reaction SiHCl3* → SiHCl2* + Cl* on Si-terminated IrSi(011) (axes b < a < c) precovered with 3.8 PF3 per nm², cell cross-section 1.57 nm^2; rev-vdW-DF2 (remark: a lower path, on which other bonds change too, may exist); Cl-Si distance in the transition state (breaking bond) 2.36 Å; magnitude of the transition state's imaginary frequency (rigid slab) 263 cm-1; net Bader charge on the adsorbate in the transition state -0.23 e; zero-point correction to the forward barrier -0.04 eV